At the PBEsol (partly with r2SCAN force constants) + T-matrix and Boltzmann transport level, Fe at an interstitial site in 4H-SiC (4H phase, neutral defect, spin moment 2 μB, defect density 1×10^20 cm^-3, orientationally averaged) (remark: the same calculation in r2SCAN missed its lab check; leaves out scattering by the defect's spin or reorientation; from a small supercell, whose images affect the defect strongly; rough, as its distortion may be an artifact of one k-point) shows a lattice thermal conductivity reduction at 300 K of 64 % and an increase in inverse thermal conductivity at 300 K of 4.3 m K/kW.